When the B_C defect in tetragonal Al4C2SeS in I-4 (site 2c at 0 0.5 0.25) is calculated with r2SCAN with HSE06 band edges, the unpaired electron number in the q = +2 state is 3, the unpaired electron number in the q = +1 state is 2, the unpaired electron number in the q = 0 state is 1 and the unpaired electron number in the q = -1 state is 0.00.